Calculated properties

Task: estimate the r²SCAN+rVV10 result for a substrate-free HfO$_2$ film with a thickness of 4 cation layers, cut parallel to the (101) plane of the polar Pca21 crystal (polar c axis, OH⁻ groups added to the positive face and H⁺ ions to the negative face, 1 of each per 36 Å² surface cell) (remark: not checked against measurements).
Answer: mean Bader charge of the cations in cation layer 1 from the face the polarization points toward 2.60 e, mean Bader charge of the cations in cation layer 2 from the face the polarization points toward 2.65 e, mean Bader charge of the cations in cation layer 3 from the face the polarization points toward 2.66 e and mean Bader charge of the cations in cation layer 4 from the face the polarization points toward 2.60 e